Task: estimate the HSE result for a neutral Pd interstitial in Y3Pd2 (R-3) (30-atom cell).
Answer: near-Fermi-level density of states (DOS, window half-width ≈ 0.4 eV) 0.732 states/eV per atom

Task: estimate the HSE result for substitutional palladium on the iron site (12-fold site) in epsilon-Al8Fe5 (1 in 10).
Answer: near-Fermi-level density of states (DOS, window half-width ≈ 0.4 eV) 0.315 states/eV per atom, spin polarization near the Fermi level -15.67 %, total magnetization of the cell 20.47 μ_B and maximum atom-resolved spin moment 2.959 μ_B

Task: estimate the LDA result for B4InP3Sb2 (Cm).
Answer: near-Fermi-level density of states (DOS, window half-width ≈ 0.4 eV) 0.104 states/eV per atom

Task: estimate the TM result for C15 Mg2Th.
Answer: near-Fermi-level density of states (DOS, window half-width ≈ 0.4 eV) 0.976 states/eV per atom

Q: What does SCAN+rVV10 give for substitutional molybdenum on the iridium site (12-fold site) in Ir3Si (I4/mcm) (1 in 24)?
A: The near-Fermi-level density of states (DOS, window half-width ≈ 0.4 eV) is 0.514 states/eV per atom.

Task: estimate the r²SCAN+SOC result for Zr2RuGa8 (P4/mmm).
Answer: near-Fermi-level density of states (DOS, window half-width ≈ 0.4 eV) 0.354 states/eV per atom

Task: estimate the HSE result for substitutional manganese on the platinum site in CuPtTaZn (F-43m) (1 in 8).
Answer: near-Fermi-level density of states (DOS, window half-width ≈ 0.4 eV) 0.371 states/eV per atom

Q: What does r²SCAN give for Ag3Cu2 (P4mm)?
A: The near-Fermi-level density of states (DOS, window half-width ≈ 0.4 eV) is 0.271 states/eV per atom.

Q: What does GAM give for AuIn2Na3 (Fd-3m)?
A: The near-Fermi-level density of states (DOS, window half-width ≈ 0.4 eV) is 0.379 states/eV per atom.

Q: What does HISS give for Be12Nb17V (P4/m)?
A: The near-Fermi-level density of states (DOS, window half-width ≈ 0.4 eV) is 0.737 states/eV per atom.

Q: What does GGA-PBEsol give for Ir6RhTi (Fm-3m)?
A: The near-Fermi-level density of states (DOS, window half-width ≈ 0.4 eV) is 0.841 states/eV per atom.

Task: estimate the GAM result for Ti3SnC (C2/m).
Answer: near-Fermi-level density of states (DOS, window half-width ≈ 0.4 eV) 0.971 states/eV per atom

Task: estimate the GGA-PBEsol result for the neutral indium vacancy (10-fold site) in AgAu2In2 (Pmmn) (30-atom cell).
Answer: near-Fermi-level density of states (DOS, window half-width ≈ 0.4 eV) 0.337 states/eV per atom

Q: What does N12 give for the neutral copper vacancy (site 2 of 5) in Cu7Ni (P2/m) (32-atom cell)?
A: The near-Fermi-level density of states (DOS, window half-width ≈ 0.4 eV) is 0.417 states/eV per atom.

Task: estimate the vdW-DF result for a neutral Ca vacancy in Ca2LaCu4Ga2 (C2/m) (27-atom cell).
Answer: near-Fermi-level density of states (DOS, window half-width ≈ 0.4 eV) 0.586 states/eV per atom

Task: estimate the r²SCAN+SOC result for a neutral H interstitial in BaAu2Ga2 (I4/mmm) (25-atom cell).
Answer: near-Fermi-level density of states (DOS, window half-width ≈ 0.4 eV) 0.456 states/eV per atom

Q: What does TM give for substitutional cadmium on the niobium site (7-fold site) in B4Nb3 (C2/m) (1 in 15)?
A: The near-Fermi-level density of states (DOS, window half-width ≈ 0.4 eV) is 0.263 states/eV per atom.

Q: What does GGA-PBEsol give for LaO6Ti2 (I-42m)?
A: The near-Fermi-level density of states (DOS, window half-width ≈ 0.4 eV) is 0.524 states/eV per atom.

Task: estimate the r²SCAN result for a neutral gallium-on-calcium antisite defect (next to 12 Ag and 4 Ca) in Ag8Ca3Ga (Cm) (36-atom cell).
Answer: near-Fermi-level density of states (DOS, window half-width ≈ 0.4 eV) 0.391 states/eV per atom

Task: estimate the r²SCAN result for Au2CoSc3 (P4/mmm).
Answer: near-Fermi-level density of states (DOS, window half-width ≈ 0.4 eV) 0.601 states/eV per atom, spin polarization near the Fermi level 6.10 % and maximum atom-resolved spin moment 1.427 μ_B

Task: estimate the HSE result for a neutral Co-on-Al antisite (next to 8 Ru) in Ru7CoAl8 (Cmmm) (32-atom cell).
Answer: near-Fermi-level density of states (DOS, window half-width ≈ 0.4 eV) 0.435 states/eV per atom, spin polarization near the Fermi level -14.72 %, total magnetization of the cell 7.001 μ_B and maximum atom-resolved spin moment 2.502 μ_B

Task: estimate the r²SCAN+rVV10 result for substitutional carbon on the nitrogen site in GeInN2Ti4 (P-6m2) (1 in 8).
Answer: near-Fermi-level density of states (DOS, window half-width ≈ 0.4 eV) 0.496 states/eV per atom

Task: estimate the SOGGA result for Fe3Ni5Pt2 (P4/mmm).
Answer: near-Fermi-level density of states (DOS, window half-width ≈ 0.4 eV) 1.141 states/eV per atom, spin polarization near the Fermi level -39.22 % and maximum atom-resolved spin moment 2.712 μ_B

Q: What does r²SCAN give for substitutional barium on the lanthanum site in Ge2LaMgRh (I-4m2) (1 in 5)?
A: The near-Fermi-level density of states (DOS, window half-width ≈ 0.4 eV) is 0.541 states/eV per atom.

Task: estimate the GGA-PBEsol result for a neutral phosphorus-on-germanium antisite defect in Cu2GeP2SiZr2 (P-4m2) (32-atom cell).
Answer: near-Fermi-level density of states (DOS, window half-width ≈ 0.4 eV) 0.232 states/eV per atom

Q: What does LDA give for Al2NP (P4/mmm)?
A: The near-Fermi-level density of states (DOS, window half-width ≈ 0.4 eV) is 0.184 states/eV per atom.

Task: estimate the r²SCAN result for substitutional hafnium on the calcium site in Ca2In8Sn (Cmmm) (1 in 6).
Answer: near-Fermi-level density of states (DOS, window half-width ≈ 0.4 eV) 0.461 states/eV per atom

Task: estimate the GGA-PBEsol result for MnAl12 (Im-3).
Answer: near-Fermi-level density of states (DOS, window half-width ≈ 0.4 eV) 0.296 states/eV per atom

Q: What does GGA-PBEsol give for substitutional hafnium on the yttrium site in Al5NiY (P4/mmm) (16.7% Hf)?
A: The near-Fermi-level density of states (DOS, window half-width ≈ 0.4 eV) is 0.336 states/eV per atom.

Q: What does rev-vdW-DF2 give for substitutional aluminum on the gallium site (12-fold site) in CoGa5Sr (P4/mmm) (1 in 20)?
A: The near-Fermi-level density of states (DOS, window half-width ≈ 0.4 eV) is 0.437 states/eV per atom.

Q: What does HSE give for substitutional rhenium on the antimony site in permingeatite (Cu3SbSe4) (1 in 4) (remark: doubtful: the run may have ended in a false, metastable or unconverged electronic or spin state)?
A: The near-Fermi-level density of states (DOS, window half-width ≈ 0.4 eV) is 0.147 states/eV per atom.

Task: estimate the SCAN+rVV10 result for Ga16TaTe15 (P3m1).
Answer: near-Fermi-level density of states (DOS, window half-width ≈ 0.4 eV) 0.161 states/eV per atom